First-principles data

Q: What does DFT (r2SCAN) give for intermetallic CoNi<sub>2</sub>Al<sub>4</sub> (100) (space group C2/m) (t<sub>film</sub> = 8.8 Å) (remark: doubtful: the k-mesh, or the interpolation on it, may be too coarse)?
A: The WF is 4.3 eV.

Task: estimate the hybrid DFT (HSE06) result for monoclinic ZnWO<sub>4</sub>.
Answer: calculated max. energy gap near E<sub>F</sub> 4.385 eV and calculated ε(lowest unoccupied) − ε(highest occupied) 4.385 eV

Task: estimate the DFT (r2SCAN) result for Ba<sub>2</sub>PdPH (space group P2<sub>1</sub>/m).
Answer: calculated smallest valence-to-conduction band gap at the same k-point 0.720 eV

Q: What does DFT-LDA give for VSnO<sub>4</sub> (vanadium tin oxide) (space group I4<sub>1</sub>md)?
A: The DOS within ~0.4 eV of E<sub>F</sub> is 0.362 states/eV per atom, the spin polarization near E<sub>F</sub> is 94.98 % and the largest on-site spin moment is 0.968 μB.

Task: estimate the vdW-DF-cx result for cubic perovskite KTaO<sub>3</sub>.
Answer: calculated VBM–CBM gap 2.1 eV
When KTaO3 (Pm-3m) is measured, the band gap is 3.57 eV (cubic perovskite, electroreflectance).

Task: estimate the hybrid DFT (HSE06) result for the point defect Vac<sub>In</sub> (q = 0) (site 1 of 4) in intermetallic IrIn<sub>5</sub> (space group Pmma) (24-atom cell, In-rich growth conditions) (remark: doubtful: it includes the strain energy of another functional's geometry).
Answer: formation energy E<sub>f</sub> 1.4 eV

Task: estimate the DFT (r2SCAN) result for a neutral Cu-on-Ga antisite in LaCu2Ga3 (space group P6/mmm) (36-atom cell, from the pure elements).
Answer: formation energy E<sub>f</sub> 0.3 eV

Q: What does GAM give for ScIn2S4 (space group C2/m)?
A: The DOS within ~0.4 eV of E<sub>F</sub> is 0.478 states/eV per atom.